We ran r²SCAN+U on Cr3O4 [#71] and found that its density is 5.03 g cm⁻³ and its D(EF) is 0.575 per eV per atom.
We ran DFT (r2SCAN) on Li4Ti3O8 [#5] and found that its density is 3.48 g cm⁻³, its formation energy with respect to competing phases is 14 meV per atom and its cohesive energy Ec is 5.82 eV/atom.
We ran DFT (r2SCAN) on Na10Pt3Au7 [#166] and found that its density is 8.99 g cm⁻³, its formation energy with respect to competing phases is 42 meV per atom, its cohesive energy Ec is 2.90 eV/atom and its D(EF) is 0.31 per eV per atom.
We ran r²SCAN+rVV10 on BaSi2O2N2 [#36] and found that its density is 4.59 g cm⁻³, its formation energy with respect to competing phases is -8 meV per atom and its cohesive energy Ec is 6.23 eV/atom.
We ran r²SCAN+rVV10 on MgZnB2O5 [P-1] and found that its density is 3.74 g cm⁻³, its formation energy with respect to competing phases is 24 meV per atom and its cohesive energy Ec is 5.92 eV/atom.
When Ca3UO6 [P21/c] is calculated with DFT (r2SCAN), the density is 5.34 g cm⁻³, the formation energy with respect to competing phases is 25 meV per atom and the cohesive energy Ec is 6.27 eV/atom.
When Ni5Te2O12 [R-3] is calculated with r²SCAN+U, the density is 6.29 g cm⁻³ and the formation energy with respect to competing phases is 55 meV per atom.
When Cr2F5 [#69] is calculated with DFT-PBE, the density is 2.88 g cm⁻³, the formation energy with respect to competing phases is 48 meV per atom and the cohesive energy Ec is 4.48 eV/atom.
When Cs4CrOsP4 [#12] is calculated with r²SCAN+rVV10, the density is 4.68 g cm⁻³, the formation energy with respect to competing phases is 47 meV per atom, the cohesive energy Ec is 3.44 eV/atom and the D(EF) is 0.41 per eV per atom.
We ran DFT (r2SCAN) on LaPdSn2 [Cmcm] and found that its density is 7.90 g cm⁻³, its cohesive energy Ec is 4.49 eV/atom and its D(EF) is 0.42 per eV per atom.
When ScPt4Cd [#216] is calculated with DFT (r2SCAN), the density is 14.93 g cm⁻³, the formation energy with respect to competing phases is 142 meV per atom, the cohesive energy Ec is 5.37 eV/atom and the D(EF) is 0.35 per eV per atom.
When Na2TeBr6 [#162] is calculated with r²SCAN+rVV10, the density is 3.97 g cm⁻³, the formation energy with respect to competing phases is 59 meV per atom and the cohesive energy Ec is 2.48 eV/atom.
We ran r²SCAN+rVV10 on Cs2HgNiCl6 [#139] and found that its density is 4.45 g cm⁻³, its formation energy with respect to competing phases is 91 meV per atom and its cohesive energy Ec is 3.01 eV/atom.
When Nb3Mn3Ge2As [#189] is calculated with DFT-PBE, the density is 8.25 g cm⁻³, the formation energy with respect to competing phases is 1 meV per atom, the cohesive energy Ec is 5.19 eV/atom and the D(EF) is 0.54 per eV per atom.
When Cs3LaSb2 [#72] is calculated with r²SCAN+rVV10, the density is 4.16 g cm⁻³, the formation energy with respect to competing phases is 84 meV per atom and the cohesive energy Ec is 2.83 eV/atom.
We ran DFT (r2SCAN) on ZnNiF4 [#14] and found that its density is 5.38 g cm⁻³, its formation energy with respect to competing phases is 38 meV per atom and its cohesive energy Ec is 3.99 eV/atom.
We ran DFT (r2SCAN) on NaCuO2 [#12] and found that its density is 4.32 g cm⁻³ and its cohesive energy Ec is 3.82 eV/atom.
When YNi2B2 [#139] is calculated with DFT (r2SCAN), the density is 6.44 g cm⁻³, the formation energy with respect to competing phases is 116 meV per atom, the cohesive energy Ec is 5.64 eV/atom and the D(EF) is 0.54 per eV per atom.
We ran DFT (r2SCAN) on KY2NbO6 [#58] and found that its density is 4.64 g cm⁻³ and its cohesive energy Ec is 6.50 eV/atom.
When BiGaO3 [Pcca] is calculated with r²SCAN+rVV10, the density is 7.92 g cm⁻³, the formation energy with respect to competing phases is 16 meV per atom and the cohesive energy Ec is 4.57 eV/atom.
When NiCrF4 [#65] is calculated with r²SCAN+U, the density is 4.23 g cm⁻³ and the formation energy with respect to competing phases is 146 meV per atom.
We ran r²SCAN+rVV10 on VCl2·2H2O [#4] and found that its density is 2.29 g cm⁻³, its formation energy with respect to competing phases is 20 meV per atom and its cohesive energy Ec is 3.82 eV/atom.
We ran r²SCAN+U on Na3Cr4F12 [#148] and found that its density is 3.38 g cm⁻³ and its formation energy with respect to competing phases is 41 meV per atom.
We ran DFT (r2SCAN) on KTcAgH9 [#187] and found that its density is 3.48 g cm⁻³, its formation energy with respect to competing phases is 46 meV per atom and its cohesive energy Ec is 2.68 eV/atom.
When LiAlTe2 [#122] is calculated with DFT (LDA), the density is 4.23 g cm⁻³.
We ran DFT-PBE on YPd2O4 [I41/a] and found that its density is 7.16 g cm⁻³, its formation energy with respect to competing phases is -54 meV per atom, its cohesive energy Ec is 5.05 eV/atom and its D(EF) is 0.50 per eV per atom.
When Lu3InO6 [#146] is calculated with DFT (r2SCAN), the density is 9.11 g cm⁻³, the formation energy with respect to competing phases is 51 meV per atom and the cohesive energy Ec is 6.55 eV/atom.
When Be3B12C2 [#160] is calculated with DFT (r2SCAN), the density is 2.60 g cm⁻³, the cohesive energy Ec is 5.90 eV/atom and the D(EF) is 0.165 per eV per atom.
When LiLa2Al [#225] is calculated with DFT (r2SCAN), the density is 4.55 g cm⁻³, the formation energy with respect to competing phases is 28 meV per atom, the cohesive energy Ec is 3.48 eV/atom and the D(EF) is 0.83 per eV per atom.
Experimentally, Ca3Al2P4 (C2/c) has a density of 2.474 g/cm³ (monoclinic, 200 K, calculated from X-ray cell). We ran r²SCAN+rVV10 on Ca3Al2P4 [C2/c] and found that its density is 2.49 g cm⁻³, its formation energy with respect to competing phases is -35 meV per atom and its cohesive energy Ec is 4.34 eV/atom.
We ran DFT (r2SCAN) on Ba3Pb5O12 [#146] and found that its density is 8.69 g cm⁻³ and its cohesive energy Ec is 4.41 eV/atom.
When (CO2)(C3N3Cl3) [#44] is calculated with r²SCAN+D4, the density is 1.79 g cm⁻³ and the formation energy with respect to competing phases is 103 meV per atom.